Computed values

AuIr$_{4}$La$_{2}$Ge$_{3}$ (P-4m2, No. 115), 197Au Mössbauer spectroscopy
functional: r²SCAN
electric quadrupole splitting at the gold nucleus: -0.32 mm/s
gold electric field gradient (V$_{zz}$): -3.03 ×10²¹ V/m²
EFG asymmetry parameter η at the Au site: 0.00

AuPd$_{6}$Mg$_{2}$ (P4$_{2}$/mnm, No. 136), 197Au Mössbauer spectroscopy
functional: r²SCAN
electric quadrupole splitting at the gold nucleus: -1.28 mm/s
gold electric field gradient (V$_{zz}$): -12.0 ×10²¹ V/m²
EFG asymmetry parameter η at the Au site: 0.12

AuSnPSe3 (P-1), 197Au Mössbauer spectrum
functional: r2SCAN+rVV10
electric quadrupole splitting at the gold nucleus: -3.52 mm/s
gold electric field gradient (V$_{zz}$): -33.0 ×10²¹ V/m²
EFG asymmetry parameter η at the Au site: 0.21

Au$_{2}$Ba$_{3}$Sb$_{2}$ (C2/m, No. 12), 197Au Mössbauer spectroscopy
functional: r2SCAN+rVV10
electric quadrupole splitting at the gold nucleus: 4.21 mm/s
gold electric field gradient (V$_{zz}$): 39.7 ×10²¹ V/m²
EFG asymmetry parameter η at the Au site: 0.06

Ir$_{4}$ScLa (F-43m, No. 216), 193Ir Mössbauer spectroscopy
functional: r²SCAN
electric quadrupole splitting at the iridium nucleus: -3.73 mm/s
iridium electric field gradient (V$_{zz}$): -24.2 ×10²¹ V/m²
EFG asymmetry parameter η at the Ir site: 0.00

orthorhombic Ti₃MoIr (Cmcm), Mössbauer signal from 193Ir nuclei
functional: r²SCAN
electric quadrupole splitting at the iridium nucleus: 0.42 mm/s
iridium electric field gradient (V$_{zz}$): 2.71 ×10²¹ V/m²
EFG asymmetry parameter η at the Ir site: 0.29

IrHfYO$_{6}$ (P-31c, No. 163), 193Ir Mössbauer spectroscopy
functional: r²SCAN
electric quadrupole splitting at the iridium nucleus: 3.29 mm/s
iridium electric field gradient (V$_{zz}$): 21.2 ×10²¹ V/m²
EFG asymmetry parameter η at the Ir site: 0.20

IrSnCrO$_{6}$ (P4$_{2}$nm, No. 102), 193Ir Mössbauer spectroscopy
functional: r²SCAN
electric quadrupole splitting at the iridium nucleus: 3.47 mm/s
iridium electric field gradient (V$_{zz}$): 22.1 ×10²¹ V/m²
EFG asymmetry parameter η at the Ir site: 0.32

Au$_{2}$Pd$_{5}$Y (Pbam, No. 55), 197Au Mössbauer spectroscopy
functional: r²SCAN
electric quadrupole splitting at the gold nucleus: -0.93 mm/s
gold electric field gradient (V$_{zz}$): -8.55 ×10²¹ V/m²
EFG asymmetry parameter η at the Au site: 0.36

Ga$_{2}$PtIr (P4/mmm, No. 123), 193Ir Mössbauer spectroscopy
functional: r²SCAN
electric quadrupole splitting at the iridium nucleus: 2.55 mm/s
iridium electric field gradient (V$_{zz}$): 16.5 ×10²¹ V/m²
EFG asymmetry parameter η at the Ir site: 0.00

AuZr$_{4}$Ge (P4/mcc, No. 124), 197Au Mössbauer spectroscopy
functional: r²SCAN
electric quadrupole splitting at the gold nucleus: 1.01 mm/s
gold electric field gradient (V$_{zz}$): 9.53 ×10²¹ V/m²
EFG asymmetry parameter η at the Au site: 0.00

AuNaP (C2/m, No. 12), 197Au Mössbauer spectroscopy
functional: r²SCAN
electric quadrupole splitting at the gold nucleus: -6.12 mm/s
gold electric field gradient (V$_{zz}$): -52.7 ×10²¹ V/m²
EFG asymmetry parameter η at the Au site: 0.77

ZnAuPtPd (P4mm, No. 99), 197Au Mössbauer spectroscopy
functional: r²SCAN
electric quadrupole splitting at the gold nucleus: -0.11 mm/s
gold electric field gradient (V$_{zz}$): -1.06 ×10²¹ V/m²
EFG asymmetry parameter η at the Au site: 0.00

IrSbSe (Pca2$_{1}$, No. 29), 193Ir Mössbauer spectroscopy
functional: r²SCAN
electric quadrupole splitting at the iridium nucleus: -1.08 mm/s
iridium electric field gradient (V$_{zz}$): -6.95 ×10²¹ V/m²
EFG asymmetry parameter η at the Ir site: 0.18

IrRh$_{3}$Ba$_{2}$Sb$_{4}$ (P-4m2, No. 115), 193Ir Mössbauer spectroscopy
functional: r²SCAN
electric quadrupole splitting at the iridium nucleus: -0.42 mm/s
iridium electric field gradient (V$_{zz}$): -2.72 ×10²¹ V/m²
EFG asymmetry parameter η at the Ir site: 0.00

La4IrS3 (Cmmm), 193Ir Mössbauer spectrum
functional: r2SCAN+rVV10
electric quadrupole splitting at the iridium nucleus: -5.33 mm/s
iridium electric field gradient (V$_{zz}$): -34.5 ×10²¹ V/m²
EFG asymmetry parameter η at the Ir site: 0.12

Zn$_{8}$Ir$_{4}$Sr (I4/mmm, No. 139), 193Ir Mössbauer spectroscopy
functional: r²SCAN
electric quadrupole splitting at the iridium nucleus: -5.02 mm/s
iridium electric field gradient (V$_{zz}$): -32.3 ×10²¹ V/m²
EFG asymmetry parameter η at the Ir site: 0.21

AlAuMn$_{4}$C$_{2}$ (P-6m2, No. 187), 197Au Mössbauer spectroscopy
functional: r²SCAN
electric quadrupole splitting at the gold nucleus: -1.73 mm/s
gold electric field gradient (V$_{zz}$): -16.3 ×10²¹ V/m²
EFG asymmetry parameter η at the Au site: 0.00

AlIr$_{2}$TiCa (I-4m2, No. 119), 193Ir Mössbauer spectroscopy
functional: r²SCAN
electric quadrupole splitting at the iridium nucleus: -3.71 mm/s
iridium electric field gradient (V$_{zz}$): -22.3 ×10²¹ V/m²
EFG asymmetry parameter η at the Ir site: 0.71

AuPd$_{2}$Mg$_{3}$La$_{3}$ (P-62m, No. 189), 197Au Mössbauer spectroscopy
functional: r²SCAN
electric quadrupole splitting at the gold nucleus: 0.41 mm/s
gold electric field gradient (V$_{zz}$): 3.91 ×10²¹ V/m²
EFG asymmetry parameter η at the Au site: 0.00

Zn$_{2}$AuPd$_{9}$ (P4/mmm, No. 123), 197Au Mössbauer spectroscopy
functional: r²SCAN
electric quadrupole splitting at the gold nucleus: 0.14 mm/s
gold electric field gradient (V$_{zz}$): 1.30 ×10²¹ V/m²
EFG asymmetry parameter η at the Au site: 0.00

Np2Ir3Zn (R-3m), 193Ir Mössbauer spectrum
functional: r²SCAN
electric quadrupole splitting at the iridium nucleus: 4.59 mm/s
iridium electric field gradient (V$_{zz}$): 26.3 ×10²¹ V/m²
EFG asymmetry parameter η at the Ir site: 0.93

CuIrLa$_{2}$ (P4/mmm, No. 123), 193Ir Mössbauer spectroscopy
functional: r²SCAN
electric quadrupole splitting at the iridium nucleus: -0.34 mm/s
iridium electric field gradient (V$_{zz}$): -2.20 ×10²¹ V/m²
EFG asymmetry parameter η at the Ir site: 0.00

Mg2Ir2PdZn5 (P4/mbm), 193Ir Mössbauer spectrum
functional: r²SCAN
electric quadrupole splitting at the iridium nucleus: -1.49 mm/s
iridium electric field gradient (V$_{zz}$): -9.37 ×10²¹ V/m²
EFG asymmetry parameter η at the Ir site: 0.43

CoAuSb6 (C2/m), 197Au Mössbauer spectrum
functional: r2SCAN+rVV10
electric quadrupole splitting at the gold nucleus: 0.30 mm/s
gold electric field gradient (V$_{zz}$): 2.68 ×10²¹ V/m²
EFG asymmetry parameter η at the Au site: 0.60

Sn$_{4}$Au$_{2}$Cu (C2/m, No. 12), 197Au Mössbauer spectroscopy
functional: r²SCAN
electric quadrupole splitting at the gold nucleus: -0.43 mm/s
gold electric field gradient (V$_{zz}$): -4.02 ×10²¹ V/m²
EFG asymmetry parameter η at the Au site: 0.01

InAuPd$_{3}$Sr (P-6m2, No. 187), 197Au Mössbauer spectroscopy
functional: r²SCAN
electric quadrupole splitting at the gold nucleus: -2.76 mm/s
gold electric field gradient (V$_{zz}$): -26.1 ×10²¹ V/m²
EFG asymmetry parameter η at the Au site: 0.00

Ir$_{2}$MgSc$_{3}$ (P4/mmm, No. 123), 193Ir Mössbauer spectroscopy
functional: r²SCAN
electric quadrupole splitting at the iridium nucleus: 1.22 mm/s
iridium electric field gradient (V$_{zz}$): 7.94 ×10²¹ V/m²
EFG asymmetry parameter η at the Ir site: 0.00

Ir$_{2}$Ni$_{8}$Cr (C2/m, No. 12), 193Ir Mössbauer spectroscopy
functional: r²SCAN
electric quadrupole splitting at the iridium nucleus: -0.26 mm/s
iridium electric field gradient (V$_{zz}$): -1.64 ×10²¹ V/m²
EFG asymmetry parameter η at the Ir site: 0.26

AuAlTe2 (Pccm), 197Au Mössbauer spectrum
functional: r2SCAN+rVV10
electric quadrupole splitting at the gold nucleus: -4.67 mm/s
gold electric field gradient (V$_{zz}$): -43.6 ×10²¹ V/m²
EFG asymmetry parameter η at the Au site: 0.24

IrCoCaGe$_{2}$ (I-4m2, No. 119), 193Ir Mössbauer spectroscopy
functional: r²SCAN
electric quadrupole splitting at the iridium nucleus: 0.50 mm/s
iridium electric field gradient (V$_{zz}$): 3.21 ×10²¹ V/m²
EFG asymmetry parameter η at the Ir site: 0.11

IrCoCaP$_{2}$ (I-4m2, No. 119), 193Ir Mössbauer spectroscopy
functional: r²SCAN
electric quadrupole splitting at the iridium nucleus: 0.10 mm/s
iridium electric field gradient (V$_{zz}$): 0.61 ×10²¹ V/m²
EFG asymmetry parameter η at the Ir site: 0.35